DFT results

GeSi₁₂C₃ [P1], neutral Si vacancy (site 9 of 12), 32-atom supercell, elemental reference states
functional: r²SCAN+SOC
remark: doubtful: it includes the strain energy of another functional's geometry
E_f: 1.0 eV